First-principles data

gas-phase reaction Sb(OEt)3 → SbH(OEt)2 + MeCHO | transition-state theory on PBE0-D3(BJ) (remark: not checked against measurements) | log10 of the high-pressure rate constant in s⁻¹ (200 °C): -6.2 | log10 of the high-pressure rate constant in s⁻¹ (300 °C): -2.9 | log10 of the high-pressure rate constant in s⁻¹ (400 °C): -0.5
gas-phase reaction Bi(OiPr)3 → Bi(OH)(OiPr)2 + propene | transition-state theory on ωB97M-V//PBE0-D3(BJ) (remark: not checked against measurements) | log10 of the high-pressure rate constant in s⁻¹ (200 °C): -13.5 | log10 of the high-pressure rate constant in s⁻¹ (300 °C): -8.6 | log10 of the high-pressure rate constant in s⁻¹ (400 °C): -5.2
gas-phase reaction Al(OtBu)3 → Al(OH)(OtBu)2 + Me2C=CH2 | transition-state theory on CCSD(T)//PBE0-D3(BJ) (remark: not checked against measurements) | log10 of the high-pressure rate constant in s⁻¹ (200 °C): -14.5 | log10 of the high-pressure rate constant in s⁻¹ (300 °C): -9.4 | log10 of the high-pressure rate constant in s⁻¹ (400 °C): -5.9
gas-phase reaction Ti(iBu)(NMe2)3 → TiH(NMe2)3 + Me2C=CH2 | transition-state theory on ωB97M-V//PBE0-D3(BJ) (remark: not checked against measurements) | log10 of the high-pressure rate constant in s⁻¹ (200 °C): -2.4 | log10 of the high-pressure rate constant in s⁻¹ (300 °C): 0.3 | log10 of the high-pressure rate constant in s⁻¹ (400 °C): 2.2
gas-phase reaction Ta(OtBu)5 → Ta(OH)(OtBu)4 + Me2C=CH2 | transition-state theory on ωB97M-V (remark: not checked against measurements) | log10 of the high-pressure rate constant in s⁻¹ (200 °C): -9.1 | log10 of the high-pressure rate constant in s⁻¹ (300 °C): -5.1 | log10 of the high-pressure rate constant in s⁻¹ (400 °C): -2.3
gas-phase reaction TiCpEt3 → TiCpHEt2 + C2H4 | transition-state theory on ωB97M-V//PBE0-D3(BJ) (remark: not checked against measurements) | log10 of the high-pressure rate constant in s⁻¹ (200 °C): -1.7 | log10 of the high-pressure rate constant in s⁻¹ (300 °C): 0.9 | log10 of the high-pressure rate constant in s⁻¹ (400 °C): 2.7
the gas-phase reaction Ag(NEt2) → AgH + EtN=CHMe | transition-state theory on ωB97M-V//PBE0-D3(BJ) (remark: not checked against measurements) | log10 of the high-pressure rate constant in s⁻¹ (200 °C): -2.2 | log10 of the high-pressure rate constant in s⁻¹ (300 °C): 0.6 | log10 of the high-pressure rate constant in s⁻¹ (400 °C): 2.5
the gas-phase reaction TeH(OSiMe3) → Te + SiMe3(OH) | transition-state theory on ωB97M(2)//PBE0-D3(BJ) (remark: not checked against measurements; the products need a change of spin) | log10 of the high-pressure rate constant in s⁻¹ (200 °C): -5.7 | log10 of the high-pressure rate constant in s⁻¹ (300 °C): -2.4 | log10 of the high-pressure rate constant in s⁻¹ (400 °C): -0.1
gas-phase reaction SiH2(NMe2)2 → SiH(NMe2) + HNMe2 | transition-state theory on ωB97M-V//PBE0-D3(BJ) (remark: not checked against measurements) | log10 of the high-pressure rate constant in s⁻¹ (200 °C): -18.1 | log10 of the high-pressure rate constant in s⁻¹ (300 °C): -12.6 | log10 of the high-pressure rate constant in s⁻¹ (400 °C): -8.7
gas-phase reaction InH2(nPr) → InH + C3H8 | transition-state theory on ωB97M-V//PBE0-D3(BJ) (remark: not checked against measurements) | log10 of the high-pressure rate constant in s⁻¹ (200 °C): -12.3 | log10 of the high-pressure rate constant in s⁻¹ (300 °C): -7.9 | log10 of the high-pressure rate constant in s⁻¹ (400 °C): -4.8
gas-phase reaction BH2(NiPr2) → BH + HNiPr2 | transition-state theory on PBE0-D3(BJ) (remark: not checked against measurements; the saddle lies below the separated products) | log10 of the high-pressure rate constant in s⁻¹ (200 °C): -38.9 | log10 of the high-pressure rate constant in s⁻¹ (300 °C): -28.9 | log10 of the high-pressure rate constant in s⁻¹ (400 °C): -21.9
gas-phase reaction Zr(NMe2)3(NiPr2) → Zr(NHiPr)(NMe2)3 + propene | transition-state theory on ωB97M-V//PBE0-D3(BJ) (remark: not checked against measurements) | log10 of the high-pressure rate constant in s⁻¹ (200 °C): -18.0 | log10 of the high-pressure rate constant in s⁻¹ (300 °C): -12.5 | log10 of the high-pressure rate constant in s⁻¹ (400 °C): -8.7
gas-phase reaction SiH3(tBu) → SiH4 + Me2C=CH2 | transition-state theory on ωB97M-V//PBE0-D3(BJ) (remark: not checked against measurements) | log10 of the high-pressure rate constant in s⁻¹ (200 °C): -26.5 | log10 of the high-pressure rate constant in s⁻¹ (300 °C): -19.5 | log10 of the high-pressure rate constant in s⁻¹ (400 °C): -14.6
gas-phase reaction ZnMe(OEt) → ZnHMe + MeCHO | transition-state theory on CCSD(T)//PBE0-D3(BJ) (remark: not checked against measurements) | log10 of the high-pressure rate constant in s⁻¹ (200 °C): -3.0 | log10 of the high-pressure rate constant in s⁻¹ (300 °C): -0.1 | log10 of the high-pressure rate constant in s⁻¹ (400 °C): 1.9
gas-phase reaction B(OEt)3 → BH(OEt)2 + MeCHO | transition-state theory on ωB97M(2)//PBE0-D3(BJ) (remark: not checked against measurements) | log10 of the high-pressure rate constant in s⁻¹ (200 °C): -18.3 | log10 of the high-pressure rate constant in s⁻¹ (300 °C): -12.6 | log10 of the high-pressure rate constant in s⁻¹ (400 °C): -8.7
gas-phase reaction AlMe2(NEt2) → AlHMe2 + EtN=CHMe | transition-state theory on ωB97M-V//PBE0-D3(BJ) (remark: not checked against measurements; the saddle lies below the separated products) | log10 of the high-pressure rate constant in s⁻¹ (200 °C): -3.0 | log10 of the high-pressure rate constant in s⁻¹ (300 °C): -0.1 | log10 of the high-pressure rate constant in s⁻¹ (400 °C): 1.9